DFT results

## Hf4CoNi3Si4 in Pm, monoclinic
r2SCAN results
density of electronic states g(E) within roughly 0.4 eV on either side of the Fermi level: 0.512 states/eV per atom